Computed values

triclinic Nb2Se9(10-1) surface [P-1], Se-terminated, with Se and Se beneath, from the bulk band edges; hybrid DFT (HSE06); E_vac − E_CBM 3.73 eV
La3CoGaS7 [P63], (10-10) surface, ending in half a plane of Co over S, S, LaS, LaS, GaS, La, S, S, S, S, La, GaS, LaS, LaS, S, S and 2 Co, from the bulk band edges; hybrid DFT (HSE06); E_vac − E_CBM 3.31 eV
orthorhombic FeGaO3(100) surface, terminated by 3 O, with Fe2Ga2O3 beneath, from the bulk band edges; r²SCAN+U; E_vac − E_CBM 4.61 eV
monoclinic NaYO2(24-1) surface [C2/c], NaYO2-terminated, with NaYO2 beneath, from the bulk band edges; hybrid DFT (HSE06); E_vac − E_CBM -0.40 eV
orthorhombic LaInO3(110) surface, terminated by O (out of LaO), with a half-occupied layer of O, La (out of LaO) and O beneath, from the bulk band edges; DFT (r2SCAN); E_vac − E_CBM 2.71 eV
triclinic TeO2(100) surface [P-1], TeO-terminated, with O beneath, from the bulk band edges; r²SCAN+rVV10; E_vac − E_CBM 2.86 eV
orthorhombic Tl2MnF5·H2O(010) surface [Cmcm], O-terminated, with 2 H, 2 F, 2 Tl and Mn2F6 beneath, from the bulk band edges; r²SCAN+U+rVV10; E_vac − E_CBM 4.96 eV
trigonal BaMg2Bi2(10-10) surface [P-3m1], terminated by a half-occupied layer of Ba, with MgBi beneath, from the bulk band edges; hybrid DFT (HSE06); E_vac − E_CBM 1.90 eV
orthorhombic GaAlN2(100) surface [Pmc21], AlN-terminated, with GaN beneath, from the bulk band edges; DFT (r2SCAN); E_vac − E_CBM 2.48 eV
orthorhombic BaZrO3(101) surface [Imma], ZrO2-terminated, with BaO beneath, from the bulk band edges; DFT (r2SCAN); E_vac − E_CBM 1.95 eV
tetragonal Ba2HfS4(110) surface [I4/mmm], terminated by a half-occupied layer of S, with Ba2HfS2 beneath, from the bulk band edges; hybrid DFT (HSE06); E_vac − E_CBM 4.62 eV
monoclinic Na2RuO3(111) surface [C2/c], O-terminated, with O and Na3Ru beneath, from the bulk band edges; DFT (r2SCAN); E_vac − E_CBM 2.88 eV
rhombohedral ScIn(BO3)2(10-14) surface [R-3], terminated by 2 O, with ScInB2O2 beneath, from the bulk band edges; DFT (r2SCAN); E_vac − E_CBM 2.73 eV
monoclinic InWO4(001) surface [P21/c], O-terminated, with O and InW beneath, from the bulk band edges; r²SCAN+U; E_vac − E_CBM 4.33 eV
monoclinic Na2ZnB6O11(20-1) surface [C2/c], terminated by a half-occupied layer of B, with O beneath, from the bulk band edges; DFT (r2SCAN); E_vac − E_CBM 1.43 eV
InGa2N3 [Cmc21], (100) surface, ending in N over Ga, from the bulk band edges; DFT (r2SCAN); E_vac − E_CBM 4.84 eV